Ba-Sr-Pd compound Ba2Sr3Pd in Cmcm, (021) surface | PBEsol | E_vac − E_F: 2.58 eV
Al2GeTe in I-42d | r2SCAN+rVV10 | lattice thermal conductivity along the a axis at room temperature from the Boltzmann transport equation with r2SCAN: 23.39 W/m-K | lattice contribution to the thermal conductivity along b at room temperature (Boltzmann transport, r2SCAN meta-GGA): 23.39 W/m-K | lattice thermal conductivity along [001] at room temperature obtained by solving the BTE with r2SCAN force constants: 21.66 W/m-K | Λ_50 at room temperature (phonon BTE, r2SCAN): 358.3 nm | Tr(κ_L)/3 of the isotopically pure material at room temperature (BTE, r2SCAN functional): 24.06 W/m-K | four-phonon (4ph) share of scattering among the phonons responsible for heat transport at room temperature from the Peierls–Boltzmann equation in r2SCAN: 9.7 %
indium vanadium oxide InV2O5 in C2/c, temperature: 300, grain: 50 | r2SCAN | four-phonon (4ph) share of scattering among the phonons responsible for heat transport at room temperature from the Peierls–Boltzmann equation in r2SCAN: 4.0 % | Λ_50 at room temperature (phonon BTE, r2SCAN): 37.9 nm | r2SCAN lattice thermal conductivity for 50 nm grains normalized to the bulk value at room temperature: 60 %
Er2Si2O7 in P21/c | r2SCAN+rVV10 | formation energy: -3.59 eV atom⁻¹
La-Ni-Al compound La5Ni2Al3 in Cmcm | r2SCAN | calculated E_g: 0.00 eV
tungsten nitride W5N6 in P63/mcm, temperature: 300, grain: 20 | r2SCAN | four-phonon (4ph) share of scattering among the phonons responsible for heat transport at room temperature from the Peierls–Boltzmann equation in r2SCAN: 4.7 % | Λ_50 at room temperature (phonon BTE, r2SCAN): 23.0 nm
magnesium indium selenide Mg2In2Se5 in P-3m1 | HSE06, with r2SCAN's spin-orbit correction | calculated photodiode band gap: 1.32 eV
Ba2CdSe3 in Pnma, (102) surface | r2SCAN+rVV10 | surface formation energy: 0.69 J/m^2
Fe5B2 in Cmmm | r2SCAN | formation energy: -0.19 eV atom⁻¹
Ca-Pt-Cd compound CaPtCd in Pnma | r2SCAN | average volume per atom: 22.0 Å3/atom
CaZrV2O8 in I-4m2 | r2SCAN | ρ: 3.97 g/cm^3 | energy relative to the most stable decomposition products: -11 meV per atom | cohesive energy (E_coh): 6.39 eV atom⁻¹
magnesium zirconium nitride Mg3Zr3N in Fd-3m | r2SCAN | elastic shear modulus: 55 GPa | modulus of elasticity: 139 GPa
yttrium aluminum oxide YAlO3 in Pnma | Boltzmann equation in r2SCAN | wave-like tunneling fraction of the lattice thermal conductivity at 600 K from the Boltzmann transport equation with r2SCAN: 16.49 % | anisotropy factor κ_lat(max)/κ_lat(min) at T = 600 K from the BTE with the r2SCAN meta-GGA: 1.22 | r2SCAN BTE phonon thermal conductivity κ_ph in the direction of poorest heat conduction at 600 K: 4.97 W/m-K | mean relative spectral width of the phonon modes at 600 K from Boltzmann transport theory at the r²SCAN level: 3.41 % | orientationally averaged κ_lat at 600 K from r2SCAN: 5.62 W/m-K
W2Sb2O9 in Pbcn | r2SCANh | magnetization M: 0.00 μB/atom
Sr3Ag6Cd5 in Immm | r2SCAN | elastic shear modulus: 19 GPa | modulus of elasticity: 51 GPa
Mg-Rh-Al compound Mg2Rh3Al in Cmmm | r2SCAN, with independent particles | imaginary refractive index k of the film at 193 nm: 1.46 | film n at 193 nm: 1.45